Within DFT-HSE06, CaY$_3$Pt$_4$Mg$_2$ (space group C2) is found to have a formation energy of -1.10 eV/atom.
Within DFT-PBEsol, Cu$_2$PbO$_2$ (space group C2/c) is found to have a lowest zone-center optical phonon frequency (negative if imaginary) of 28.55 cm^-1.
Ti$_2$AlC (space group R$\bar{3}$m) ((11$\bar{2}$0) biaxial strain, ε = -1.5%) was studied in OFR2, where its cell volume per atom equals 13.5 Å³ per atom.
Within DFT-r2SCAN, cesium iodate (space group Pmn2$_1$) (remark: without LO-TO splitting) is found to have a highest optical phonon frequency at Γ of 797 cm^-1.